Calculated properties

crystal, space group, functional, remark, mean distance from the Co site to its first shell of neighbours [Å]
Sc4TiVCo6, C2/m, r2SCAN meta-GGA, doubtful, 2.817